Simulation summary

- the gas-phase dissociative electron attachment e⁻ + Si(SiCl3)Cl2 → SiCl2 + SiCl3⁻: PBE0-D3(BJ)//ωB97X-D3(BJ) (remark: not checked against measurements) Eth (thermochemical, 0 K) -1.11 eV